Calculated properties

Q: What does HSE give for interstitial Hf in diamond cubic Si (Fd-3m) (charge +1, spin 3/2, about Td symmetry, nucleus: Si with 4 Si at 2.32 to 2.35 Å, 4.84 Å from the atom with the most spin, mean of 4 alike) (remark: the isotropic part lacks core polarization)?
A: The ²⁹Si HFC Axx (principal value of smallest magnitude) is -8.28 MHz, the intermediate-magnitude principal value of the ²⁹Si hyperfine tensor is -8.28 MHz and the ²⁹Si principal hyperfine coupling constant of largest magnitude is -9.11 MHz.

Q: What does HSE give for a F–vacancy defect pair (F_i–v_Si) in 4H-SiC (P63mc, #186) (4H polytype, charge -2, spin 1/2, on the quasi-cubic site of Si, about Cs symmetry, nucleus: Si with 4 C at 1.82 to 1.90 Å, 1.82 Å from the atom with the most spin, mean of 2 alike) (remark: the isotropic part lacks core polarization)?
A: The ²⁹Si HFC Axx (principal value of smallest magnitude) is 31.6 MHz, the intermediate-magnitude principal value of the ²⁹Si hyperfine tensor is 32.1 MHz and the ²⁹Si principal hyperfine coupling constant of largest magnitude is 33.7 MHz.